Calculated properties

gaseous Rh(CO)(CNMe), name: carbonyl(methyl isocyanide)rhodium
functional: B2GP-PLYP-D3(BJ)//ωB97X-D3(BJ)
remark: not checked against measurements
IP_vert: 7.05 eV
E(neutral) − E(anion) with both at the neutral equilibrium geometry: 1.09 eV
electron affinity E(optimized neutral) − E(optimized anion): 1.88 eV
first VDE of the corresponding monoanion: 2.69 eV

Al(CH2CHCH2)I adsorbate on the Al/Rh-terminated RhAl(110) facet
functional: optB88-vdW//rev-vdW-DF2
remark: the same calculation in rev-vdW-DF2 missed its lab check
formation energy w.r.t. Al(s) + CH4(g) + HI(g) + H2(g): -0.25 eV

Mo(CO)6(ads) → Mo(CO)5(ads) + CO(ads) on Mo(321)
functional: rev-vdW-DF2
remark: this method missed its lab check; no saddle, as the path falls straight to the products
proposed-path barrier height above the adsorbed initial state: 0.34 eV
highest energy on the proposed pathway, relative to the vapour-phase reactant: -5.01 eV

layered hexagonal phase of AlN containing magnesium at 25% and molybdenum at 8.33% of the cation sites, constrained to stay flat, cell and ions relaxed to zero stress, single Al32Mg12Mo4N48 SQS cell
functional: DFT-LDA
remark: not checked against measurements; a structure has almost no gap, so the k-mesh may be too coarse; sensitive to the k-mesh or electronic state
energy above the wurtzite phase: 56.0 meV per formula unit

methyl-functionalized amorphous SiO2 (model of SiOCH) with 2.8 Si-CH3/nm² and 1.4 OH/nm², trimethylamine adsorbed, simulation cell cross-section 1.45 nm²
functional: transition-state theory on optB88-vdW//r2SCAN+rVV10
remark: not checked against measurements; one patch of a glass that a learned potential made; the slab may have a lower form
Arrhenius desorption activation energy of the intact molecule at 250 °C: 0.82 eV
150 °C rate constant for desorption as the intact molecule, as log10(k/s⁻¹): 6.4
250 °C rate constant for desorption as the intact molecule, as log10(k/s⁻¹): 8.3
350 °C rate constant for desorption as the intact molecule, as log10(k/s⁻¹): 9.5
450 °C rate constant for desorption as the intact molecule, as log10(k/s⁻¹): 10.4

H2PO4⁻ attack on a Ga(OH)2(H2O)-OGa(OH)2(H2O) cluster representing Ga2O3 with Ga–O bond rupture in aqueous medium, 3 extra explicit H2O, [etchant] = 1 M, incoming ligand coordinates to the metal first
functional: LC-ωPBE-D3(BJ)/SMD//B3LYP-D4
remark: this method missed its lab check; includes the metal's uptake of water; the metal may hold too few waters; forms with a further bridge, which can be much lower, were left out
complexation free energy at 25 °C (reactant complex minus separated reactants): -22.5 kJ/mol
ΔG_TS1 relative to the sum of the isolated reactants (Ga–O bond making, T = 25 °C): 5.3 kJ/mol
ΔG of the intermediate vs. separated reactants (bond intact, new ligand other than H2O on the metal, 25 °C): -39.2 kJ/mol
ΔG(isolated reactants → transition state 2) for cleavage of the Ga–O bond at 25 °C: -15.4 kJ/mol
G_rel of the product complex (25 °C, reference: infinitely separated reactants): -21.0 kJ/mol

parallel bilayer of PtSe2 sliding from AbC AbC to AbC BcA stacking, sites labeled bottom to top, uppercase for anions and lowercase for cations
functional: optB86b-vdW
remark: not checked against measurements; sensitive to the choice of valence shells
interlayer binding energy (in AbC AbC stacking): 25.96 meV/Å²
sliding barrier (out of AbC AbC stacking): 59.93 meV per unit cell
sliding barrier per area (out of AbC AbC stacking): 5.029 meV/Å²
sliding barrier (out of AbC BcA stacking): 7.92 meV per unit cell
peak interlayer shear stress (out of AbC AbC stacking): 1133 MPa

perovskite (SrTiO3)_4 containing 1 Ti-site In and 1 O-site F, most favorable arrangement found, cell and ions relaxed, space group P1, referred to pseudo-cubic axes a ≤ b ≤ c
functional: DFT-LDA
remark: not checked against measurements; the cell is polar, so this may be a frozen ferroelectric's response; omits the quantum motion that keeps real SrTiO3 non-polar; includes local shifts around the defects
point-charge polarization with formal ionic charges: 6.3 μC/cm2

one Pb atom on free-standing pristine monolayer 1H-MoTe2, where it lands
functional: r2SCAN+rVV10
remark: this method missed its lab check
distance from the sheet's mid-plane: 4.64 Å

monoclinic HfO2 (space group P21/c), In on Hf's site next to Si on Hf's site, charge -1, C1 symmetry, local vibrational mode: the highest of 2, mainly a stretch of O-Si
functional: HSE06 at r2SCAN's lattice
remark: its lab check passed, but had no case like this
harmonic frequency ω: 965 cm-1

gas-phase reaction AsMe2(NHMe) → AsMe2 + NHMe
functional: r2SCAN-D4//PBE0-D3(BJ)
remark: not checked against measurements
reaction enthalpy for bond cleavage at 298 K: 239.0 kJ/mol

adsorbed XeF2 on Si(110):H with every surface Si site bearing one H, adsorbed without dissociation, 0.80/nm²
functional: r2SCAN+rVV10
remark: at best metastable, as a reacted form is lower in r2SCAN+rVV10
d_min(Xe_ads···H_surf), nonbonded: 3.16 Å
largest-magnitude change in Xe-F bond length on adsorption (signed): 0.007 Å

AlCl3 adsorbed on Al/Ir-terminated IrAl(110)
functional: optB88-vdW//rev-vdW-DF2
remark: the same calculation in rev-vdW-DF2 missed its lab check
adsorption energy (negative values indicate binding): -2.08 eV
E_form (ref. Al(s), HCl(g), H2(g)): -5.36 eV

AlN, Al-site Sb (Sb_Al), N_defect = 1e20 cm^-3, charge state +2, free-carrier scattering omitted
functional: PBEsol (partly with r2SCAN force constants) + T-matrix and Boltzmann transport
remark: the same calculation in r2SCAN missed its lab check on dopants that give free carriers; the defect's scattering is probably a little low
average inverse relaxation time for phonon-defect scattering at 2 THz: 3.0 ns⁻¹
average inverse relaxation time for phonon-defect scattering at 3 THz: 35 ns⁻¹
average inverse relaxation time for phonon-defect scattering at 4 THz: 320 ns⁻¹
average inverse relaxation time for phonon-defect scattering at 6 THz: 100 ns⁻¹
average inverse relaxation time for phonon-defect scattering at 8 THz: 99 ns⁻¹
average inverse relaxation time for phonon-defect scattering at 12 THz: 87 ns⁻¹

the aqueous cleavage of the Sn-O bond of Sn(OH)3-OSn(OH)3 (a cluster model of SnO2) by water, 2 further explicit waters, in pure water, hydrolysis
functional: B3LYP-D4/C-PCM
remark: this method missed its lab check; rough, as its top isn't a saddle; the metal has fewer neighbors than in many solids, so may react far more easily than its film; the metal may hold too few waters; ωB97M-V's barriers on metals are below measured ones; forms with a further bridge, which can be much lower, were left out
G(top) − G(bottom) at 25 °C for the two points that set the ωB97M-V barrier: 35.6 kJ/mol

a-In-Ga-O (cation ratio In:Ga = 1:1), O vacancy (charge +1; the missing O was bonded to 1 In and 2 Ga; nearest metals In at 1.5 Å, Ga at 1.8 Å, Ga at 3.5 Å, Ga at 3.5 Å and In at 3.5 Å)
functional: HSE06 on r2SCAN geometries
remark: not checked against measurements; a learned potential made the glass; this form is never the stable one in HSE06
standard deviation of the full EPR spectrum due to In, Ga and H hyperfine splittings: 252.1 mT
rms EPR linewidth ΔB_rms (whole pattern, In, Ga and H hyperfine structure, top-contributing nucleus left out): 22.8 mT
spin PR (fraction of the ~180-atom supercell): 0.040